Simulation summary

r2SCAN+rVV10 with independent particles and G0W0's gap, where absorption reaches 1 per μm predicts that K2O7Se2 (space group C2/c) (gap: G0W0, wavelength: 589, thickness: 500) (remark: by direct transitions alone, 0.53 eV above the indirect gap) has a threshold energy hν for an absorption coefficient of 1 per micron of 7.55 eV.
r2SCAN with independent particles and HSE06's gap, where absorption reaches 1 per μm predicts that orthorhombic silver indium sulfide (gap: HSE06, wavelength: 589, thickness: 500) has a threshold energy hν for an absorption coefficient of 1 per micron of 1.68 eV.